According to r²SCAN+rVV10, the etch step *Ga + *OH + HF(g) + NH3(g) → *Ga-F + H2O(g) + NH3(g) (HF turning OH into H2O, with NH3 as the proton's relay) on GaAs(110) whose top Ga and As atoms carry one OH and one H respectively (surface unit cell of 1.35 nm²) (remark: the surface is metastable, as it has a lower form) has a Bader charge of the reacting Ga atom at the transition state of 1.21 e, a Bader charge of the reacting O atom at the transition state of -1.26 e, a Bader charge of the reacting F atom at the transition state of -0.80 e and a Bader charge of the reacting N atom at the transition state of -1.16 e.